Calculated properties

GGA-PBEsol gives K4NiO4 (C2/m, no. 12) (AFM stacking of FM (001) layers) a cell volume per atom of 17.2 Å³/atom.

r²SCAN gives KLa2MnO5 (Immm) (spins parallel) a net magnetization of 0.44 μB/atom.

PET-MAD-S 1.6 (machine-learned potential) predicts that In4GeSb2Se (I-42m, no. 121) (remark: without LO-TO splitting) has a highest-frequency Γ mode without LO–TO splitting of 222 1/cm.

r²SCAN gives Pb5CdSe3S3 (P4/mmm) a cell volume per atom of 27.2 Å³/atom.